First-principles data

Compound	Space group	System	Method	Result
MgScS2	R-3m	(10-17) surface	DFT-r2SCAN	WF 3.22 eV
AlS	#10	-	Slack's formula on r2SCAN's elastic constants	lattice thermal conductivity at 300 K from the Slack model 0.5 W m⁻¹ K⁻¹